DFT-PBEsol run on Ba2FeNbO6 [P4/mmm], +3% biaxial strain in the (001) plane (remark: not the ground state) finished: perpendicular strain ε⊥ along the (001) normal = -2.902 %